[r2SCAN] V_O–Se complex near the a-SiO2/a-InGaZnO4 interface, 1.3 Å into the a-InGaZnO4 from interface 1 (remark: one site in one model; includes a wider rearrangement of the stack; not checked against measurements): binding energy (positive if bound) relative to a free Se atom (charge +1 before and after) = 2.72 eV, binding energy (positive if bound) relative to a free Se atom (charge 0 before and after) = 3.38 eV